{"compound": "Si-N bond-breaking reaction in wet etching of silicon nitride by aqueous F⁻ (cluster model Si(OH)3-NHSiH3)", "system": "2 additional explicit waters, etchant concentration 1 mol/L, associative mechanism, alternative to the lowest-energy path located", "method": "PBE0-D3(BJ)/SMD//B3LYP-D4", "remark": "this method missed its lab check; ωB97M-V's Si-N barriers are far below those from measured etch rates", "overall free-energy barrier ΔG‡ (25 °C, largest climb from the reactants or any earlier minimum) [kJ mol⁻¹]": 55.5}
{"compound": "monoclinic HfO2", "space_group": "P21/c", "system": "Nb on Hf's site, in its lowest form at each charge", "method": "DD-r²SCAN", "remark": "not checked against measurements", "trace of the relaxation volume tensor for q = -1, EF at the VBM [Å3]": 3.4, "relaxation volume ΔV_rel of the -1 charge state, Fermi energy at the conduction band edge [Å3]": 2.2}
{"compound": "the reaction AlCpCl* → Al(Cp)* + Cl* on Al/Ru-terminated RuAl(110)", "method": "harmonic transition-state theory on RPBE//rev-vdW-DF2", "remark": "an adsorbate's ring lies on the surface, and has nearly left its metal", "log10 kf(200 °C) in s⁻¹": 5.1, "log10 kf(300 °C) in s⁻¹": 6.4, "log10 kf(400 °C) in s⁻¹": 7.2, "log10 of the reverse rate constant in s⁻¹ at 300 °C, per site at unit coverages": 12.7}
{"compound": "bare tetragonal SrTiO3(001), TiO2-ended", "system": "ordered monolayer of the amine C18H39N (R-NH2 → RNH2*, R = octadecyl), areal density 4.95 nm⁻², 3-molecule supercell", "method": "BEEF-vdW on rev-vdW-DF2 geometries", "remark": "not checked against measurements", "ΔE_rxn per molecule (vs uncoated surface + gas, negative if favourable) [eV]": -1.86}
{"compound": "HfZrO4", "space_group": "Pc, No. 7", "system": "C atom occupying an O lattice site paired with a N atom occupying an O lattice site, polar orthorhombic phase, Hf and Zr in alternate (001) planes, charge -1, at a 4-fold site of O and a 3-fold site of O, C1 symmetry, local vibrational mode: the only one, mainly a stretch of N-C", "method": "PBEsol at r²SCAN's lattice", "remark": "its lab check passed, but had no case like this", "harm. freq. [cm-1]": 875}
{"compound": "amorphous AlF3", "system": "reaction Al* + 3 F* + NH3(g) → Al vacancy + AlF3(NH3)(g) at a top Al atom (originally bonded to 5 F), 1.39 nm² cell", "method": "RPBE//r²SCAN+rVV10", "remark": "not checked against measurements; one site of one small amorphous model", "overall energy of reaction per atom etched [eV]": 0.94}
{"compound": "diamond (C)", "system": "substitutional Pt atom, total magnetic moment 1 μB for q = +1 and 0 μB for q = 0", "method": "HISS", "remark": "the spin is unsure; such values missed their lab check", "free-to-bound emission linewidth at 0 K (hole capture in charge state 0) [eV]": 0.23}
{"compound": "Ru(0001) slab with H adatoms in threefold fcc sites at full monolayer coverage", "system": "N atom (in C16H41HfN4, which has no bond to the surface; bonded to H, 2 C and Hf) of reacted Hf(NEt2)4 (turned into C16H41HfN4 (with H from the slab, with no bond to the surface)), θ = 0.63 nm⁻²", "method": "r²SCAN on r²SCAN+rVV10 geometries", "remark": "other products may be lower", "net Bader charge of the nitrogen atom in the ground state [e]": -1.23}
{"compound": "solid Zn(tmeda)(C4H9)2 (C4H9 has SMILES C[CH-]CC)", "system": "molecular crystal, space group C2/c, Z = 2 in the primitive cell", "method": "rev-vdW-DF2", "remark": "this method missed its lab check on differences between like compounds; this functional's sublimation energies depend on the pseudopotentials", "electronic sublimation energy (no vibrational corrections) [kJ mol⁻¹]": 121.2, "sublimation enthalpy at 298 K, estimated as the static lattice energy magnitude minus 2RT [kJ mol⁻¹]": 116.3, "intermolecular cohesive energy (molecules fixed in their crystal conformation) [kJ mol⁻¹]": 125.7, "energy of the gas-phase optimised molecule relative to the isolated molecule in its crystal conformation [kJ mol⁻¹]": -4.5}
{"compound": "H transfer from adsorbed H2O to adsorbed acac, giving Hacac* + OH*, on Cu(111)", "system": "Hacac: acetylacetone (enol), acac: acetylacetonate", "method": "rev-vdW-DF2", "remark": "not checked against measurements", "energy change of the surface reaction, each species adsorbed on its own [eV]": -0.08}
{"compound": "aqueous cleavage of the Si-O bond of Si(OH)2-O in the ring Si(OH)2O(Si(OH)2O)3 (a cluster model of SiO2) by water (helped by H3PO4)", "system": "associative pathway, 3 additional explicit waters, etchant concentration 1 mol/L", "method": "LC-ωPBE-D3(BJ)/SMD//B3LYP-D4", "remark": "this method missed its lab check", "product-complex free energy at 25 °C, referenced to the free reactants [kJ mol⁻¹]": 13.7}
{"compound": "bare Ni(111)", "system": "ordered monolayer of the alcohol C10H5F17O (R-OH → RO* + ½ H2, R = 1H,1H,2H,2H-perfluorodecyl), 2.75 molecules per nm², 1 per cell", "method": "rev-vdW-DF2", "remark": "not checked against measurements", "ΔE_rxn per molecule (vs uncoated surface + gas, negative if favourable) [eV]": -1.21, "reaction energy per unit area relative to the uncoated surface and gas-phase molecules (negative = favorable) [eV/nm²]": -3.3, "bare-surface work function Φ0 [eV]": 5.36}
{"compound": "the aqueous cleavage of the Si-O bond of Si(OH)3-OSi(OSiH3)3 (a cluster model of SiO2) by OH⁻", "system": "3 further explicit waters, etchant at 1 mol/L, associative path", "method": "LC-ωPBE-D3(BJ)/SMD//B3LYP-D4", "remark": "this method missed its lab check", "Gibbs free energy of the reactant complex relative to the separated reactants at 25 °C [kJ mol⁻¹]": -11.1, "Gibbs free energy of the first transition state (Si-O bond formation and H transfer) relative to the separated reactants at 25 °C [kJ mol⁻¹]": 43.4, "Gibbs free energy of the intermediate (adduct) relative to the separated reactants at 25 °C [kJ mol⁻¹]": 9.5, "ΔG‡(TS2) with respect to the separated reactants for Si–O bond scission at 25 °C [kJ mol⁻¹]": 28.3, "product-complex free energy at 25 °C, referenced to the free reactants [kJ mol⁻¹]": -7.8}
{"compound": "monoclinic ZrO2", "system": "Mo atom occupying a Zr lattice site, charge +1, spin 1/2, about C1 symmetry, nucleus: Mo with 7 O at 1.88 to 2.31 Å, part of the defect and with the most spin", "method": "DD-PBE0 on HSE06 geometries", "remark": "transition-metal guests' couplings missed their lab check; the orbital term is left out, and may be large", "A_iso(⁹⁵Mo) [MHz]": 85.4, "molybdenum-95 axial hyperfine coupling b (A∥ = a + 2b) [MHz]": -34.7}
{"compound": "gaseous SnO(OH)", "system": "name: hydroxooxotin", "method": "binary-encounter-Bethe (BEB) theory on G0W0 levels//ωB97X-D3(BJ)", "remark": "this method missed its lab check", "maximum total EI cross section [Å²]": 7.46}
{"compound": "amorphous multicomponent oxide with In, Ga and Zn cations in a mole ratio of 5:1:6", "system": "O atom (neighbours Zn at 2.00 Å (which has 4 O), In at 2.09 Å (4 O), Zn at 2.11 Å (4 O), In at 2.30 Å (6 O); 2.69 Å from the defect) at an O vacancy (charge +2; the missing O was bonded to 2 In and 2 Zn; nearest metals Zn at 2.1 Å, In at 2.2 Å, In at 2.3 Å, Zn at 2.4 Å and Zn at 3.2 Å)", "method": "LAK on r²SCAN geometries", "remark": "such values missed their lab check; a learned potential made the glass; the sign means little, as η is near 1", "¹⁷O C_Q [MHz]": 2.76, "electric field gradient asymmetry parameter": 0.91}